C₁₂H₁₀CdN₂O₈ (P2/c, #13); r2SCAN+rVV10; electron effective mass along [001]: 1.6 m_e; electron effective mass along [010]: 3.9 m_e